Calculations on a sheet of Ga2SeS with PBE+D4 (remark: doubtful) yield a valence band maximum below the vacuum level of 5.92 eV. Calculations on a (112̄0)-oriented surface of wurtzite Si₀.₅Ge₀.₅ (P6₃mc) (d_slab = 7.9 Å, hydrogen termination) with r²SCAN yield a valence band maximum below the vacuum level of 4.90 eV. Calculations on the (100) surface of CaLaAlO4 (I4mm) (5.6 Å film) with PBEsol yield a valence band maximum below the vacuum level of 4.04 eV. Calculations on a (001)-oriented surface of tetragonal Li₄PH (I4₁/a) (12.1 Å thick film) with PBEsol yield a valence band maximum below the vacuum level of 3.36 eV. With rSCAN, we obtain for a two-dimensional (2D) nanosheet of InCl a valence band maximum below the vacuum level of 5.56 eV. With LAK, we obtain for a (001)-oriented surface of cubic RbF (Fm3̄m) (13.7 Å thick film) a valence band maximum below the vacuum level of 6.13 eV. Calculations on a (0001)-oriented surface of α-quartz SiO₂ (12.7 Å thick film) with PBE+D3(BJ) yield a valence band maximum below the vacuum level of 8.35 eV. As measured, SiO2 (amorphous) has an ionisation energy of 9.4 eV. With r²SCAN, we obtain for a sheet of Sn4TeS3Se4 (P3m1) (2 layers) (remark: doubtful) a valence band maximum below the vacuum level of 6.17 eV. Calculations on a (112̄0)-oriented surface of rhombohedral Ga₄InP₃As₂ (R3m) (8.0 Å thick film) with PBE yield a valence band maximum below the vacuum level of 5.17 eV. With LDA, we obtain for a (112̄0)-oriented surface of rhombohedral ordered Ga₀.₇₅Al₀.₂₅As (R3m) (4.0 Å thick film) a valence band maximum below the vacuum level of 5.37 eV. With LDA, we obtain for a (110)-oriented surface of zinc-blende CdSe (4.3 Å thick film) a valence band maximum below the vacuum level of 5.98 eV. In experiments on CdSe (phase not stated), the ionisation energy is 6.62 eV (single crystal, (110) face, 1x1 surface). Calculations on the (11-20) surface of SnGeTe2 (R3m) (4.3 Å film) with PBEsol yield a valence band maximum below the vacuum level of 4.42 eV. With HSE06@PBE, we obtain for a two-dimensional (2D) nanosheet of BN a valence band maximum below the vacuum level of 6.63 eV. Calculations on a (010)-oriented surface of monoclinic ordered Cd₀.₅Zn₀.₅O (Cm) (6.8 Å thick film) with r²SCAN yield a valence band maximum below the vacuum level of 5.99 eV. Calculations on a two-dimensional (2D) nanosheet of monoclinic Ge₄SSeTe₂ (Pm) (1L) with rev-vdW-DF2 (remark: doubtful) yield a valence band maximum below the vacuum level of 4.71 eV. With PBE+D3(BJ), we obtain for the (11-20) surface of In4GaSb5 (R3m) (4.6 Å film) a valence band maximum below the vacuum level of 4.82 eV.